DFT results

Q: What does r2SCAN+rVV10 give for LaNbS4 (space group P2/c)?
A: The density is 4.27 g/cm³, the energy above competing phases is 60 meV/atom and the cohesive energy is 5.53 eV/atom.

Task: estimate the r2SCAN+rVV10 result for rhombohedral BiIn3Te6 (space group R3m).
Answer: density 6.24 g/cm³, energy above competing phases 31 meV/atom and cohesive energy 2.90 eV/atom

Q: What does r2SCAN+rVV10 give for monoclinic FIrS (space group C2/m)?
A: The density is 8.70 g/cm³, the energy above competing phases is 85 meV/atom and the cohesive energy is 4.77 eV/atom.

Task: estimate the r2SCAN+rVV10 result for orthorhombic GeSSi (space group C222).
Answer: density 3.24 g/cm³, energy above competing phases 48 meV/atom, cohesive energy 4.31 eV/atom and states at Fermi level 0.02 per eV per atom

Q: What does r²SCAN give for Ag2ZnRuO4 (space group P21/m)?
A: The density is 7.31 g/cm³, the energy above competing phases is 24 meV/atom and the cohesive energy is 4.00 eV/atom.

Task: estimate the r2SCAN+U result for cubic Ca3Co3Fe2O12 (space group Ia-3d).
Answer: density 4.28 g/cm³

Task: estimate the r²SCAN result for SrH2 (space group P4/nmm).
Answer: density 3.27 g/cm³ and cohesive energy 2.79 eV/atom
Experimentally, SrH2 (Pnma) has a cohesive energy of 2.69 eV per atom. Experimentally, SrH2 (distorted PbCl2 type, Pnma) has a density of 3.27 g/cm³.

Q: What does r2SCAN+U give for orthorhombic Ir2NiO5 (space group Cmc2_1)?
A: The density is 10.47 g/cm³, the energy above competing phases is 61 meV/atom and the states at Fermi level is 0.36 per eV per atom.

Task: estimate the r²SCAN result for monoclinic N5PrWZn3 (space group P2_1).
Answer: density 7.22 g/cm³

Task: estimate the r²SCAN result for Nb2Rh2B3 (space group Pmm2).
Answer: density 8.70 g/cm³, energy above competing phases 161 meV/atom, cohesive energy 6.57 eV/atom and states at Fermi level 0.44 per eV per atom

Q: What does r²SCAN give for Na2LiMnAs2 (space group Ibam)?
A: The density is 3.44 g/cm³, the energy above competing phases is 24 meV/atom, the cohesive energy is 2.76 eV/atom and the states at Fermi level is 0.22 per eV per atom.

Task: estimate the r²SCAN result for triclinic CaO5Pd2Sr (space group P-1).
Answer: density 5.30 g/cm³ and cohesive energy 4.63 eV/atom

Q: What does r²SCAN give for Nb2Cu2B (space group P21/m)?
A: The density is 8.31 g/cm³, the energy above competing phases is 79 meV/atom, the cohesive energy is 5.65 eV/atom and the states at Fermi level is 0.42 per eV per atom.

Q: What does r2SCAN+U give for rhombohedral NiO2Sc (space group R-3m)?
A: The density is 4.40 g/cm³ and the energy above competing phases is 298 meV/atom.

Q: What does r2SCAN+rVV10 give for rhombohedral GaO6Sb3 (space group R3c)?
A: The density is 4.62 g/cm³, the energy above competing phases is 114 meV/atom and the cohesive energy is 4.36 eV/atom.

Task: estimate the r²SCAN result for trigonal PSScZn (space group P3m1).
Answer: density 3.72 g/cm³, energy above competing phases 25 meV/atom and cohesive energy 4.27 eV/atom